Calculated properties

harmonic transition-state theory on optB88-vdW//rev-vdW-DF2 predicts that splitting of SiH₃CH₃* into co-products CH₃* and SiH₃* on the (111) face of copper (remark: the same calculation in rev-vdW-DF2 missed its lab check on barriers; a lower path, on which other bonds change too, may exist) has a log10 k_fwd (s⁻¹) at 200 °C of -4.7, a log10 k_fwd (s⁻¹) at 300 °C of -1.7, a log10 k_fwd (s⁻¹) at 400 °C of 0.5, a lg(k_rev/s⁻¹) at 300 °C, site-normalised, unit coverages of 2.0 and a log10 of the probability of reaction per surface impingement from the gas at 300 °C of -14.9. harmonic transition-state theory on r²SCAN+rVV10//rev-vdW-DF2 gives the reaction cyclo[CCCHCHCH]* → CCHCHCHC* on Mo(110) precovered with 10.7 O per nm² (slab area 1.12 × 10⁻¹⁴ cm² per cell) (remark: the same calculation in rev-vdW-DF2 missed its lab check on clean surfaces' barriers; the layer has a lower arrangement that the search missed; the barrier may be far too high, as the path may not begin at the reactant's lowest pose; the layer rearranges into a higher form than its reference, and a lower one may exist) a log10 k_fwd (s⁻¹) at 200 °C of 2.0, a log10 k_fwd (s⁻¹) at 300 °C of 4.0 and a log10 k_fwd (s⁻¹) at 400 °C of 5.3. harmonic transition-state theory on optB88-vdW//rev-vdW-DF2 predicts that the step in which adsorbed C₂H₅ and adsorbed O react to give adsorbed C₂H₄ and adsorbed OH on Ir(111) (remark: the same calculation in rev-vdW-DF2 missed its lab check on barriers) has a 200 °C forward rate constant per site at unit coverages, log10(k/s⁻¹) of -0.1, a 300 °C forward rate constant per site at unit coverages, log10(k/s⁻¹) of 2.0, a 400 °C forward rate constant per site at unit coverages, log10(k/s⁻¹) of 3.5 and a lg(k_rev/s⁻¹) at 300 °C, site-normalised, unit coverages of 2.5. harmonic transition-state theory on RPBE//rev-vdW-DF2 predicts that the reaction BHN(C(CH3)(NCH3))(CH3)* → Me-amd* + BH* on Rh(111) (Me-amd: N,N'-dimethylacetamidinate) (remark: only an estimate, as no saddle converged) has a log10 k_fwd (s⁻¹) at 200 °C of 8.6, a log10 k_fwd (s⁻¹) at 300 °C of 9.6, a log10 k_fwd (s⁻¹) at 400 °C of 10.3 and a lg(k_rev/s⁻¹) at 300 °C, site-normalised, unit coverages of 7.6. harmonic transition-state theory on rev-vdW-DF2 predicts that CCC* dissociation into C2* and C* on the Si-terminated Mo₃Si(110) surface (remark: this method missed its lab check on barriers) has a log10 k_fwd (s⁻¹) at 200 °C of 0.9, a log10 k_fwd (s⁻¹) at 300 °C of 3.1, a log10 k_fwd (s⁻¹) at 400 °C of 4.7 and a lg(k_rev/s⁻¹) at 300 °C, site-normalised, unit coverages of 5.0. harmonic transition-state theory on rev-vdW-DF2 predicts that the reaction CH3CH(CH3)N* → CH3C(CH3)N* + H* on Al/Ni-terminated NiAl(110) (remark: this method missed its lab check on barriers) has a log10 k_fwd (s⁻¹) at 200 °C of 5.4, a log10 k_fwd (s⁻¹) at 300 °C of 6.7, a log10 k_fwd (s⁻¹) at 400 °C of 7.7 and a lg(k_rev/s⁻¹) at 300 °C, site-normalised, unit coverages of 7.6. harmonic transition-state theory on optB88-vdW//rev-vdW-DF2 gives the reaction cyclo[C(CH2CH3)CH2CH2CH2CH2CH]* → cyclo[C(CH2CH3)CH2CH2CH2CHCH]* + H* on Ru(10-15) (remark: the same calculation in rev-vdW-DF2 missed its lab check on barriers) a log10 k_fwd (s⁻¹) at 200 °C of 13.0, a log10 k_fwd (s⁻¹) at 300 °C of 13.1, a log10 k_fwd (s⁻¹) at 400 °C of 13.1, a lg(k_rev/s⁻¹) at 300 °C, site-normalised, unit coverages of 6.4 and a log10 of the probability of reaction per surface impingement from the gas at 300 °C of 0.0. harmonic transition-state theory on optB88-vdW//rev-vdW-DF2 gives the reaction SiF2CH3* → CH3* + SiF2* on Si-terminated C54-TiSi2(111) (remark: the same calculation in rev-vdW-DF2 missed its lab check on barriers) a log10 k_fwd (s⁻¹) at 200 °C of 3.6, a log10 k_fwd (s⁻¹) at 300 °C of 5.1, a log10 k_fwd (s⁻¹) at 400 °C of 6.1 and a lg(k_rev/s⁻¹) at 300 °C, site-normalised, unit coverages of 8.9. harmonic transition-state theory on rev-vdW-DF2 gives Ta(CH₃)₂Cl(ads) → Ta(CH₃)Cl(ads) + CH₃(ads) on Al₃Ta(110) with Al termination (remark: this method missed its lab check on barriers; the saddle is mainly another motion than the bond's breaking) a log10 k_fwd (s⁻¹) at 200 °C of 7.6, a log10 k_fwd (s⁻¹) at 300 °C of 8.7, a log10 k_fwd (s⁻¹) at 400 °C of 9.4 and a lg(k_rev/s⁻¹) at 300 °C, site-normalised, unit coverages of 7.7. harmonic transition-state theory on RPBE//rev-vdW-DF2 gives the reaction Ti(CH3NCH2)(N(CH3)2)* → Ti(N(CH3)2)* + CH3NCH2* on Al-terminated γ-TiAl(110) (remark: may include the slab's own magnetism) a log10 k_fwd (s⁻¹) at 200 °C of -5.8, a log10 k_fwd (s⁻¹) at 300 °C of -2.5, a log10 k_fwd (s⁻¹) at 400 °C of -0.2 and a lg(k_rev/s⁻¹) at 300 °C, site-normalised, unit coverages of 9.6. harmonic transition-state theory on rev-vdW-DF2 gives the reaction AlH(acac)* → Al(acac)* + H* on Al/Rh-terminated RhAl(110) (acac: acetylacetonate) (remark: this method missed its lab check on barriers; an earlier saddle may be higher) a log10 k_fwd (s⁻¹) at 200 °C of 13.0, a log10 k_fwd (s⁻¹) at 300 °C of 13.1, a log10 k_fwd (s⁻¹) at 400 °C of 13.1 and a lg(k_rev/s⁻¹) at 300 °C, site-normalised, unit coverages of 12.5. harmonic transition-state theory on rev-vdW-DF2 predicts that the reaction AlClI* → AlI* + Cl* on Al/Ir-terminated IrAl(110) (remark: this method missed its lab check on barriers) has a log10 k_fwd (s⁻¹) at 200 °C of 3.8, a log10 k_fwd (s⁻¹) at 300 °C of 5.3, a log10 k_fwd (s⁻¹) at 400 °C of 6.3 and a lg(k_rev/s⁻¹) at 300 °C, site-normalised, unit coverages of 8.2.